Calculated properties

AgBSe2 [I-42d], (110) surface, 8.0 Å film | TM (remark: doubtful: it includes the strain energy of another functional's geometry) | surface energy σ 0.25 J/m^2
(110)-oriented tetragonal ZrAu2 surface [I4/mmm], t_film = 10.0 Å | DFT-PBEsol | surface energy σ 1.30 J/m^2